Computed values

At the transition-state theory on r2SCAN+rVV10 level, the etch step (*O)2SiF2 + SF4(g) → (*O)SiF3 + *OSF3 (SF4 breaking the Si-O back bond; once the site has reacted with 1 HF) on α-cristobalite SiO2(101) slab terminated by 4.9 single Si–OH groups per nm² of surface (1.63 nm² surface cell) (remark: this method missed its lab check on barriers) shows a log10 of the rate of crossing the barrier in s⁻¹ (from the gas at 1 Torr, per free site, 25 °C) of -11.1, a log10 of the rate of crossing the barrier in s⁻¹ (from the gas at 1 Torr, per free site, 250 °C) of -6.5, a log10 of the rate of crossing the barrier in s⁻¹ (from the gas at 1 Torr, per free site, 600 °C) of -3.8, a log10 of the rate constant of crossing the barrier in s⁻¹ (from the adsorbed state, 25 °C) of -8.0, a log10 of the rate constant of crossing the barrier in s⁻¹ (from the adsorbed state, 250 °C) of 0.1 and a log10 of the rate constant of crossing the barrier in s⁻¹ (from the adsorbed state, 600 °C) of 4.4. At the harmonic transition-state theory on optB88-vdW//rev-vdW-DF2 level, the reaction Al(N(CH3)2)2Cl* → Al(N(CH3)2)2* + Cl* on Al/Ni-terminated NiAl(110) (remark: the same calculation in rev-vdW-DF2 missed its lab check on barriers; the saddle has no imaginary mode on a rigid slab) shows a log10 of the forward rate constant in s⁻¹ (200 °C) of 5.0, a log10 of the forward rate constant in s⁻¹ (300 °C) of 6.7, a log10 of the forward rate constant in s⁻¹ (400 °C) of 7.8, a log10 of the backward rate constant in s⁻¹ (300 °C, per site at unit coverages) of 13.1 and a log10 of the reaction probability per collision from the gas (300 °C) of 0.0. According to BEEF-vdW on rev-vdW-DF2 geometries, an ordered monolayer of the alkene C6H12 (Si-H* + R-CH=CH2 → Si-CH2CH2R*, R = butyl) on hydrogen-terminated silicon (111) surface with a single hydrogen atom on every outermost silicon atom (remark: this kind of calculation missed its lab check) has a packing density with the lowest energy per molecule (out of 3.13, 3.91 and 5.21) of 3.13 molecules/nm². At the r2SCAN+rVV10 level, a freestanding HfO2 membrane with (111) faces and 5 cation layers, derived from the polar oIII polymorph (Pca2_1) (c as polar axis, both surfaces N-substituted, each with 1 × 2 N replacing 1 × 3 O per 45 Å²) (remark: not checked against measurements; the k-mesh can miss a band edge) shows an electron affinity (from the bulk band edge, polarization's positive face) of 1.95 eV and an electron affinity (from the bulk band edge, polarization's negative face) of 2.71 eV. According to RPBE//rev-vdW-DF2, the reaction Ti(CH3CH(CH3)O)2(NH3)* → Ti(CH3CH(CH3)O)2(NH2)* + H* on N/Ti-terminated TiN(100) (remark: the barrier may be too low, as DFT didn't follow the whole path) has an activation barrier from the adsorbed reactant of 0.57 eV. According to PBEsol, monoclinic HfO2 (P21/c) with uncompensated O vacancies on 1.56% of O sites (in-plane lattice fixed to that of the (111)-oriented polar phase under -2% biaxial strain, own lowest-energy orientation, Hf32O63 supercell) (remark: not checked against measurements; the monoclinic phase is strongly distorted) has a shortest edge of the pseudocubic cell of 5.014 Å, a middle edge of the pseudocubic cell of 5.144 Å and a longest edge of the pseudocubic cell of 5.333 Å. At the r2SCAN level, an O atom (bonded to 1 In and 2 Ga; 3.91 Å from the defect) at interstitial H (charge +1; as a hydroxyl; nearest metals Ga at 2.5 Å, In at 2.8 Å, In at 2.9 Å, In at 3.0 Å and In at 3.0 Å) in InGaZnO4 in a low-density amorphous state at 4.75 g/cm³ (remark: not checked against measurements; a learned potential made the glass; includes a lasting rearrangement of the glass; without the cell's charged background, about 0.2 eV higher per unit of positive charge; with the core hole its sign may differ) shows an initial-state O 1s binding-energy shift (relative to its element's mean in the defect-free film) of -0.04 eV and an initial-state O 1s binding-energy shift (relative to the same atom without the defect) of 0.02 eV. At the optB88-vdW//rev-vdW-DF2 level, OBO* dissociation to BO* + O* at the (111) surface of rhodium (remark: the same calculation in rev-vdW-DF2 missed its lab check) shows an activation barrier from the adsorbed reactant of 1.46 eV. At the rev-vdW-DF2 level, Ge_Ru in Ru(10-11) (site depth 4.4 Å) shows a height of Ge above the clean surface's top atoms of -4.37 Å, a displacement of Ge from the lattice site of 0.01 Å, a distance from Ge to the nearest Ru of 2.66 Å, a Bader charge of Ge of 0.24 e and a largest displacement of a host atom of 0.05 Å. According to RPBE//r2SCAN+rVV10, the reaction O(surface) + 2 HCl(g) → 2 Cl(surface) + H2O(g) on initially bare (0001) surface of α-Al2O3 after O → 2 Cl exchange at 2.9 O sites per nm² (1.37 nm² surface cell) (remark: not checked against measurements) has a mean reaction energy (from zero up to this coverage) of -1.42 eV and a mean reaction energy (from 0.7 per nm² up to this coverage) of -1.22 eV. According to r2SCAN on r2SCAN+rVV10 geometries, a C atom (bonded to 3 H and Si; one of 3 alike) of intact adsorbed SiMe3Cl on bare MgO(100) (coverage 0.71 per nm²) (remark: at best metastable, as a reacted form is lower) has a Bader charge of C (ground state) of -0.80 e, a Bader charge of C (with the core hole, counting its charge) of -1.45 e and an adsorbate's gain of Bader electrons with the core hole (which overstates the charge transfer) of 0.09. At the DD-PBE0 level, Cl_O in amorphous In-Zn oxide (In:Zn = 1:2) (O site with bonds to Zn (1.87, 1.89 Å) and In (2.13 Å) before defect formation, εF at the CBM, μ = ½E(Cl2) and ½E(O2)) (remark: a learned potential made the glass; not checked against measurements; one site in one model; includes a lasting rearrangement of the glass) shows a formation energy (charge -1) of 2.38 eV. According to r2SCAN on HSE06 geometries, Sb on N's site in wurtzite GaN (P63mc) (charge +2, spin 1, about C1 symmetry, nucleus: Ga with 3 N at 1.91 Å and 1 Sb at 2.55 Å, 2.55 Å from the atom with the most spin) (remark: the ground state is unsure) has a quadrupole coupling eQVzz/h of ⁶⁹Ga of 55.7 MHz and a net spin on the atom (in its Voronoi cell) of 0.065 electrons. At the r2SCAN+rVV10 level, β-Si3N4(0001) with 6.0 NH2 and 6.0 NH per nm², after replacing 6.0 NH2 per nm² by Br (1.50 nm² cell) shows a number of broken back bonds in the cell of 0.0. At the ωB97M-V/SMD//B3LYP-D4 level, aqueous-phase scission of the silicon–oxygen bond in SiF3-OSi(OSiH3)3 (a molecular model for SiO2) by HF (3 added explicit waters, c(etchant) = 1 mol/L, along the associative path) (remark: this method missed its lab check) shows an electronic energy of the reactant complex relative to the separated reactants of -32.0 kJ/mol, an electronic energy of the first transition state relative to the separated reactants (Si-F forms and H transfer) of -30.8 kJ/mol, an electronic energy of the first intermediate relative to the separated reactants (adduct) of -81.2 kJ/mol, an electronic energy of the second transition state relative to the separated reactants (Si-O forms) of -62.1 kJ/mol, an electronic energy of the second intermediate relative to the separated reactants (adduct) of -77.7 kJ/mol and an electronic energy of the third transition state relative to the separated reactants (H transfer) of -76.0 kJ/mol. According to optB88-vdW//rev-vdW-DF2, Mo(CO)2(ads) → Mo(CO)(ads) + CO(ads) on Mo(110) (remark: the same calculation in rev-vdW-DF2 missed its lab check; an earlier saddle may be higher; the saddle is mainly another motion than the bond's breaking; the top lies below the separated reactants or products) has an activation barrier from the adsorbed reactant of 0.37 eV. According to r2SCAN+rVV10, the reaction MoCl5 → MoCl4* + Cl* at a full inhibitor layer of acetylacetone (enol) (bound by Hacac + OH* → C5H7O2* + H2O; 3.0 per nm²) on hydroxylated m-ZrO2(-111) with 4.5 × 10¹⁴ bridging OH/cm² (1.33 nm² supercell) (remark: an unconfirmed saddle) has a Bader charge of the reacting Zr atom at the transition state of 2.67 e, a Bader charge of the reacting O atom at the transition state of -0.98 e, a Bader charge of the reacting Mo atom at the transition state of 2.21 e and a Bader charge of the reacting Cl atom at the transition state of -0.70 e. At the PBE0-D3(BJ)//ωB97X-D3(BJ) level, gaseous SbH(NHMe)2 (name: hydridobis(methylamido)antimony) (remark: not checked against measurements) shows a vertical ionization energy of 7.93 eV and an adiabatic ionization energy of 7.55 eV. At the PBE0-D3(BJ)//ωB97X-D3(BJ) level, the gas-phase dissociative ionization e⁻ + SiMe2Ph → SiMePh⁺ + CH3 + 2 e⁻ (remark: not checked against measurements) shows a thermochemical threshold energy at 0 K of 10.01 eV. At the ωB97M-V//ωB97X-D3(BJ) level, the product complex (PC) for the ligand exchange Pt(CH2CHCH2)2(g) + Al(CH3)3(g) → Pt(CH2CHCH2)(CH3)(g) + Al(CH2CHCH2)(CH3)2(g) (spin singlet) (remark: not checked against measurements) shows an enthalpy at 298 K relative to the separated reactants of -56.9 kJ/mol. At the HSE06+rVV10 on r2SCAN+rVV10 geometries level, one Na atom on free-standing monolayer 1H-WSe2 with one W vacancy (remark: not checked against measurements; a trap on the path costs more to leave; from below, a trap on the path costs more to leave; leaving the opening costs more) shows a barrier to pass through the sheet from where it lands (from above) of 0.86 eV and a barrier to pass through the sheet from where it lands (from below) of 0.86 eV. At the ωB97M-V//ωB97X-D3(BJ) level, the gas-phase dissociation Se(NH2)(NEtMe)⁺ → Se(NH2) + NEtMe⁺ (rearranged) (remark: not checked against measurements; the ion is at best metastable) shows a dissociation energy at 0 K of -0.23 eV. According to DD-PBE0 on HSE06 geometries, C on O's site next to a vacancy of O in HfZrO4 (Pc) (polar orthorhombic phase, Hf and Zr in alternate (001) planes, charge +3, spin 1/2, on the O site with 1 Hf and 2 Zr at a mean 2.11 Å and the O site with 2 Hf and 1 Zr at a mean 2.11 Å, about C1 symmetry, nucleus: Hf with 5 O at 2.05 to 2.11 Å and 1 C at 2.19 Å, 2.19 Å from the atom with the most spin) (remark: the isotropic part lacks core polarization) has an isotropic ¹⁷⁷Hf hyperfine coupling a of 122 MHz and an axial ¹⁷⁷Hf hyperfine coupling b (A∥ = a + 2b) of 14.4 MHz. According to rev-vdW-DF2, the reaction CCCC* → 2 C2* on Al-terminated γ-TiAl(110) (remark: this method missed its lab check) has an activation barrier from the adsorbed reactant of 0.77 eV. At the r2SCAN+rVV10 level, a surface W atom (bonded to 10 W, and to N of the adsorbate; 0.1 Å above the adsorbate-free surface's top heavy atom; one of 2 alike) beside reacted Sn(NMe2)4 (split into C4H12N2Sn (on W) and 2 × C2H6N (on W)) on bare W(110) surface (at a coverage of 0.88/nm²) (remark: other products may be lower) shows a shortest bond length W-W of 2.69 Å, a longest bond length W-W of 3.18 Å and a bond length W-N (to the adsorbate) of 2.15 Å. At the optB88-vdW//rev-vdW-DF2 level, the reaction AlH(CH3)Br* → AlH(CH3)* + Br* on Al-terminated Al3Ta(110) (remark: this method puts whole depositions too far uphill) shows a reaction energy (each species adsorbed separately) of 0.40 eV. At the optB88-vdW//rev-vdW-DF2 level, the loss of one B atom from adsorbed BBB to the Ni/Si-terminated NiSi(111) surface, leaving B2* and B* (remark: the same calculation in rev-vdW-DF2 missed its lab check; the surface itself rearranges; the saddle has no imaginary mode on a rigid slab; the barrier may be too low, as DFT didn't follow the whole path) shows an activation barrier from the adsorbed reactant of 0.82 eV. At the PBEsol on r2SCAN+rVV10 geometries level, an isolated slab of 8 cation layers cleaved from bulk α-Ga2O3 (corundum, R-3c) along the (01-12) plane (top and bottom surfaces each with 1 H2O added per 27 Å², Miller indices of the 5.0 × 5.0 × 13.4 Å cell) (remark: not checked against measurements; sensitive to the arrangement of H) shows a magnitude of the difference between its faces' vacuum levels of 0.00 eV. At the RPA+rSE@PBEsol//r2SCAN+rVV10 level, SiH4 adsorption on diamond(100)-(2 × 1) with both dimer atoms each bearing one H (intact molecule, surface coverage 0.99 nm^-2) (remark: not checked against measurements) shows an adsorption energy (negative if bound) of -0.16 eV. At the RPA@PBEsol//r2SCAN+rVV10 level, acetylacetone (enol) adsorbed on bare cubic TaN(100), distorted (coverage 0.65 per nm², intact) (remark: not checked against measurements; the thin slab distorts; the surface is metastable, as it has a lower form; at best metastable, as a reacted form is lower in r2SCAN+rVV10) shows an adsorption energy (negative if bound) of -3.14 eV. At the RPBE level, phosphorus at the coincidence-lattice interface of rhodium (111) with the nitrogen-terminated (111) face of TiN (one solute atom per 1.00 nm², with TiN strained -0.4% and -0.4% to fit a 16:13 surface-cell match at 13.9° rotation) (remark: the same calculation in r2SCAN missed its lab check; an idealized interface, with no sites tried inside the TiN) shows a Rice-Wang change in the work of separation per solute atom (negative if embrittling) (solute on the Rh fracture surface) of -0.70 eV. According to ωB97M(2)//PBE0-D3(BJ), the gas-phase reaction As(NCO)3 → As(NCO)2 + NCO (remark: not checked against measurements) has a bond dissociation enthalpy at 298 K of 325.9 kJ/mol.